harmonic transition-state theory on rev-vdW-DF2 predicts that *SiF3I → *SiF3 + *I on t-WSi2(112) (tetragonal phase, Si-terminated) (remark: this method missed its lab check on barriers) has a lg(k_fwd/s⁻¹) at 200 °C of 9.5, a lg(k_fwd/s⁻¹) at 300 °C of 10.0, a lg(k_fwd/s⁻¹) at 400 °C of 10.4, a base-10 logarithm of the per-site reverse rate constant in s⁻¹ at 300 °C and unit coverages of -2.9 and a log10 of the reaction probability per gas-surface collision at 300 °C of -3.3. harmonic transition-state theory on rev-vdW-DF2 gives CH3O* → HCHO* + H* on Ni/Si-terminated NiSi(111) (remark: this method missed its lab check on barriers) a lg(k_fwd/s⁻¹) at 200 °C of -2.8, a lg(k_fwd/s⁻¹) at 300 °C of -0.2, a lg(k_fwd/s⁻¹) at 400 °C of 1.7 and a base-10 logarithm of the per-site reverse rate constant in s⁻¹ at 300 °C and unit coverages of -0.9. harmonic transition-state theory on optB88-vdW//rev-vdW-DF2 gives the reaction Mo((CH3)3CN)2(N(CH3)2)2* → Mo((CH3)3CN)2(N(CH3)2)* + N(CH3)2* on Mo(110) precovered with 1.7 N(CH3)2 per nm² (1.75 nm² cell) (remark: the same calculation in rev-vdW-DF2 missed its lab check on clean surfaces' barriers; may be too fast, as any rise to the separated fragments isn't counted) a lg(k_fwd/s⁻¹) at 200 °C of 10.6, a lg(k_fwd/s⁻¹) at 300 °C of 11.1, a lg(k_fwd/s⁻¹) at 400 °C of 11.4 and a log10(sr) at 300 °C, with sr the reactive sticking coefficient without blocking by the layer of 0.0. harmonic transition-state theory on RPBE//rev-vdW-DF2 predicts that the reaction dmpd* + O* → CH3C(CH)CHC(CH2)CH3* + OH* on Ru(0001) (dmpd: 2,4-dimethylpentadienyl) has a log10 of the forward rate constant in site⁻¹ s⁻¹ at 200 °C and unit coverages of -1.5, a log10 of the forward rate constant in site⁻¹ s⁻¹ at 300 °C and unit coverages of 1.1, a log10 of the forward rate constant in site⁻¹ s⁻¹ at 400 °C and unit coverages of 2.9 and a base-10 logarithm of the per-site reverse rate constant in s⁻¹ at 300 °C and unit coverages of 3.1. harmonic transition-state theory on RPBE//rev-vdW-DF2 predicts that scission of surface-bound CCHCHCC into surface-bound CCHCHC and a carbon adatom on Rh(211) has a lg(k_fwd/s⁻¹) at 200 °C of -1.1, a lg(k_fwd/s⁻¹) at 300 °C of 1.4, a lg(k_fwd/s⁻¹) at 400 °C of 3.2 and a base-10 logarithm of the per-site reverse rate constant in s⁻¹ at 300 °C and unit coverages of -0.7. harmonic transition-state theory on rev-vdW-DF2 predicts that the formation of MoO2(NH)* and Cl* from MoO2(NH)Cl* on the Mo/N-terminated β-Mo2N(001) slab (remark: this method missed its lab check on barriers; the program warned about an electronic state) has a lg(k_fwd/s⁻¹) at 200 °C of 10.7, a lg(k_fwd/s⁻¹) at 300 °C of 11.1, a lg(k_fwd/s⁻¹) at 400 °C of 11.4 and a base-10 logarithm of the per-site reverse rate constant in s⁻¹ at 300 °C and unit coverages of 11.4. harmonic transition-state theory on RPBE//rev-vdW-DF2 predicts that the elementary step cyclo[C(CH2CH3)(SiI3)CHCHCHCH]_ads → cyclo[C(CH2CH3)(SiI2)CHCHCHCH]_ads + I_ads at the Si-terminated NiSi2(111) surface (remark: the barrier may be too low, as DFT didn't follow the whole path; the reactant is unbound in this method, so this means little) has a lg(k_fwd/s⁻¹) at 200 °C of 3.2, a lg(k_fwd/s⁻¹) at 300 °C of 4.9 and a lg(k_fwd/s⁻¹) at 400 °C of 6.1. harmonic transition-state theory on optB88-vdW//rev-vdW-DF2 predicts that the reaction Al(N(CH3)2)3Cl* → Al(N(CH3)2)2Cl* + N(CH3)2* on Al-terminated γ-TiAl(110) (remark: the same calculation in rev-vdW-DF2 missed its lab check on barriers) has a lg(k_fwd/s⁻¹) at 200 °C of 6.8, a lg(k_fwd/s⁻¹) at 300 °C of 7.9, a lg(k_fwd/s⁻¹) at 400 °C of 8.6 and a base-10 logarithm of the per-site reverse rate constant in s⁻¹ at 300 °C and unit coverages of 2.9.